PbSnCTe [R3m] by optB88-vdW (remark: doubtful: it includes the strain energy of another functional's geometry) -> formation enthalpy 0.7 eV atom⁻¹
Sn2ZrTiO6 [P4mm] by GGA-PBEsol -> formation enthalpy -2.4 eV atom⁻¹